InGa2Al2As5 (space group I-4m2), -3% uniaxial strain along [110] by GFN1-xTB (tight binding) (remark: without LO-TO splitting) => maximum zone-center phonon frequency (no LO-TO splitting) 347 cm^-1
InGa5N6 (space group P3m1) by r2SCAN meta-GGA (remark: without LO-TO splitting) => maximum zone-center phonon frequency (no LO-TO splitting) 741 cm^-1
InScOSe$_2$ (space group P4/nmm, tetragonal) by HSE06 hybrid DFT (remark: without LO-TO splitting) => maximum zone-center phonon frequency (no LO-TO splitting) 574 cm^-1
CuGdOSe (space group P4/nmm, tetragonal), +0.75% [100] uniaxial strain by HSE06 hybrid DFT (remark: without LO-TO splitting) => maximum zone-center phonon frequency (no LO-TO splitting) 500 cm^-1
Ni$_2$TaSi$_2$ (space group I4/mmm, tetragonal), at the lattice parameters of HfNi$_2$Si$_2$ by HSE06 hybrid DFT (remark: without LO-TO splitting) => maximum zone-center phonon frequency (no LO-TO splitting) 524 cm^-1
TaCuAg$_2$Te$_4$ (space group P$\bar{4}$2m, tetragonal), external pressure of 6 GPa by DFT (PBEsol) (remark: without LO-TO splitting) => maximum zone-center phonon frequency (no LO-TO splitting) 228 cm^-1
epsilon-dititanium nitride (space group P4$_2$/mnm, tetragonal), -1.5% [110] uniaxial strain by DFT (PBEsol) (remark: without LO-TO splitting) => maximum zone-center phonon frequency (no LO-TO splitting) 668 cm^-1
MoW$_2$Ta (space group F$\bar{4}$3m, cubic) by PET-OMAD-S (machine-learned potential) (remark: without LO-TO splitting) => maximum zone-center phonon frequency (no LO-TO splitting) 222 cm^-1
MoPt2-type Ni$_2$Cr (space group Immm, orthorhombic) by SevenNet-l3i5 (machine-learned potential) (remark: without LO-TO splitting) => maximum zone-center phonon frequency (no LO-TO splitting) 268 cm^-1
RhPt5 (space group C2/m) by HSE06 hybrid DFT (remark: without LO-TO splitting) => maximum zone-center phonon frequency (no LO-TO splitting) 208 cm^-1
Ta$_2$Cr$_2$C$_3$ (space group C2/m, monoclinic) by SevenNet-l3i5 (machine-learned potential) (remark: without LO-TO splitting) => maximum zone-center phonon frequency (no LO-TO splitting) 696 cm^-1
VAlSr$_2$O$_6$ (space group Fm$\bar{3}$m, cubic) by HSE06 hybrid DFT (remark: without LO-TO splitting) => maximum zone-center phonon frequency (no LO-TO splitting) 833 cm^-1
sulfur trioxide (space group P2$_1$/c, monoclinic), biaxially strained by +1.5% in the (001) plane by rVV10 (remark: without LO-TO splitting) => maximum zone-center phonon frequency (no LO-TO splitting) 1427 cm^-1
bismuth arsenate (space group Pbcn, orthorhombic) by r²SCAN+D3(BJ) (remark: without LO-TO splitting) => maximum zone-center phonon frequency (no LO-TO splitting) 824 cm^-1
GaAl3N2Sb2 (space group Cmm2) by DFT (PBEsol) (remark: without LO-TO splitting) => maximum zone-center phonon frequency (no LO-TO splitting) 746 cm^-1
omega-zirconium (space group P6/mmm, hexagonal) by DFT (PBEsol) (remark: without LO-TO splitting) => maximum zone-center phonon frequency (no LO-TO splitting) 148 cm^-1